Computed values

r2SCAN meta-GGA gives Co2EuGe2 in I4/mmm a cell volume per atom of 16.5 Å3/atom.